DFT results

Task: estimate the r2SCAN result for the (001) facet of Mn3B (manganese boride) (space group Cmcm) (outermost layer Mn, subsurface Mn and, on the other side, outermost layer MnB, subsurface Mn).
Answer: averaged surface energy E_surf 2.52 J/m^2 and average tensile surface stress (τ_11 + τ_22)/2 1.3 N/m

Task: estimate the r2SCAN result for the (001) facet of RbCr3S5 (rubidium chromium sulfide) (space group C2/m) (outermost layer half a layer of Cr, subsurface S).
Answer: averaged surface energy E_surf 0.79 J/m^2, energy of filled surface states above the top of the valence band 0.45 eV, depth of empty surface states below the conduction band minimum 0.52 eV and average tensile surface stress (τ_11 + τ_22)/2 -0.1 N/m